When MgCoIn2 in #63 is calculated with r2SCAN, the mean atomic volume is 19.1 A^3/atom. When C12H18Cl2N2PdS in #2 is calculated with r2SCAN+rVV10, the mean atomic volume is 9.9 A^3/atom. We ran r2SCAN on Y2FeCuC in P4/mmm and found that its mean atomic volume is 18.0 A^3/atom. When TiPdAl2 in #123 is calculated with r2SCAN, the mean atomic volume is 15.1 A^3/atom. We ran r2SCAN on TiRhCuZn in #119 and found that its mean atomic volume is 13.5 A^3/atom. When Cs2Rb5Au3O2 in #139 is calculated with r2SCAN, the mean atomic volume is 36.6 A^3/atom. We ran r2SCAN on TaWB in #63 and found that its mean atomic volume is 12.8 A^3/atom. We ran r2SCAN on K2CeSi3O9 in #176 and found that its mean atomic volume is 15.2 A^3/atom. When Rb3Tl2InI6 in C2/m is calculated with r2SCAN+rVV10, the mean atomic volume is 45.3 A^3/atom. We ran r2SCAN+rVV10 on Cs2Mg3GeAs4 in #21 and found that its mean atomic volume is 28.3 A^3/atom. When CaMgGa in P-62m is calculated with r2SCAN, the mean atomic volume is 24.2 A^3/atom. We ran r2SCAN+rVV10 on Au3SnSb in P21/m and found that its mean atomic volume is 23.9 A^3/atom. We ran r2SCAN on HfRhPdZn in #119 and found that its mean atomic volume is 15.5 A^3/atom. When HfPt2 in Cmcm is calculated with r2SCAN, the mean atomic volume is 17.2 A^3/atom. We ran r2SCAN on LiCaNb2O6F in #119 and found that its mean atomic volume is 13.2 A^3/atom. When chromium disulfide in #166 is calculated with r2SCAN+rVV10, the mean atomic volume is 18.1 A^3/atom. When CsNdSnS4 in #11 is calculated with r2SCAN+rVV10, the mean atomic volume is 29.9 A^3/atom. When K2NaCeF8 in #119 is calculated with r2SCAN, the mean atomic volume is 16.2 A^3/atom. When Mg3Pd4Sn in #139 is calculated with r2SCAN, the mean atomic volume is 16.2 A^3/atom. When Na3Ba2NpO6 in C2/m is calculated with r2SCAN+U, the mean atomic volume is 17.1 A^3/atom. We ran r2SCAN on Ag2V3SbS6 in #38 and found that its mean atomic volume is 17.8 A^3/atom. When Ba4InTe5 in #79 is calculated with r2SCAN+rVV10, the mean atomic volume is 41.3 A^3/atom. When RhPdZn2 in #123 is calculated with r2SCAN, the mean atomic volume is 13.5 A^3/atom. When C10H16O in #4 is calculated with r2SCAN+rVV10, the mean atomic volume is 7.7 A^3/atom.